{"compound": "Be₂GeTiP₄", "space_group": "No. 82", "method": "DFT (r2SCAN)", "atomic volume [Å³/atom]": 18.1}
{"compound": "Pd₉CdIn₂", "space_group": "No. 164", "method": "revTPSS", "remark": "doubtful: it includes the strain energy of another functional's geometry", "E_mix (ref. Pd₃In and Pd₃Cd, both Pm3̄m) [meV/atom]": 1.430}
{"compound": "LaHgSbO", "space_group": "P4/nmm", "system": "on the lattice of LaHgAsO", "method": "DFT (r2SCAN)", "mean nearest-neighbour (NN) spacing [angstrom]": 2.634, "average nearest-neighbor distance at the 4-coordinate Sb site [angstrom]": 2.867}
{"compound": "Au₂InGaTe₄", "space_group": "No. 121", "method": "DFT (PBEsol)", "atomic volume [Å³/atom]": 31.1}
{"compound": "ZrWAg", "space_group": "P4/nmm", "method": "MS2", "remark": "doubtful: it relaxed to a cell whose proportions differ from the given one's by over 8%", "DOS near EF (about ±0.2 eV) [states/eV per atom]": 0.661}
{"compound": "Cd₅AuAg₂", "space_group": "No. 71", "method": "DFT (PBEsol)", "remark": "doubtful: two programs disagree under PBEsol", "atomic volume [Å³/atom]": 18.6}
{"compound": "bcc SF6", "space_group": "Im-3m", "method": "HSE06+D3", "calculated direct gap Eg,dir [eV]": 9.319}
{"compound": "TiNbZn2", "space_group": "P4/mmm", "system": "+2% uniaxial strain along [100], other dimensions held", "method": "DFT (PBEsol)", "DOS near EF (about ±0.2 eV) [states/eV per atom]": 0.685, "average vF [10⁵ m/s]": 3.765, "strain energy per atom [meV/atom]": 3.802, "σ_uniaxial (tensile > 0) [GPa]": 3.942}
{"compound": "HgP₂", "space_group": "No. 98", "method": "DFT (PBEsol)", "DOS near EF (about ±0.2 eV) [states/eV per atom]": 0.079, "isotropic shear modulus μ (Hill approximation) [GPa]": 10.85, "E_VRH [GPa]": 30.46, "C11 [GPa]": 61.91, "C12 [GPa]": 42.65, "C13 [GPa]": 44.23}
{"compound": "SrPbCl₄", "space_group": "No. 123", "system": "same cell size and shape as BaPbCl₄", "method": "DFT (r2SCAN)", "calculated direct gap Eg,dir [eV]": 4.149}
{"compound": "K₂CaCl₄", "space_group": "No. 12", "system": "+2% isotropic strain within the (010) plane", "method": "hybrid DFT (HSE06)", "calculated VBM–CBM gap [eV]": 6.36}
{"compound": "WMoRhCu", "space_group": "Pmmm", "system": "on the lattice of WMoRhPt", "method": "DFT (LDA)", "DOS near EF (about ±0.2 eV) [states/eV per atom]": 0.983, "average vF [10⁵ m/s]": 3.518}
{"compound": "SiO₂", "space_group": "No. 182", "system": "+2.4% uniaxial strain parallel to [0001]", "method": "AM05", "strain energy per atom [meV/atom]": 6.078, "σ_uniaxial (tensile > 0) [GPa]": 5.175}
{"compound": "rhombohedral Bi", "space_group": "No. 166", "method": "r2SCAN-L", "remark": "doubtful", "DOS near EF (about ±0.4 eV) [states/eV per atom]": 0.160}
{"compound": "MoAl", "space_group": "P63/mmc", "method": "SCAN", "DOS near EF (about ±0.2 eV) [states/eV per atom]": 0.595, "average vF [10⁵ m/s]": 6.444}
{"compound": "CaZnGe", "space_group": "No. 129", "system": "same cell size and shape as CaZnSn", "method": "vdW-DF-cx", "DOS near EF (about ±0.2 eV) [states/eV per atom]": 0.208}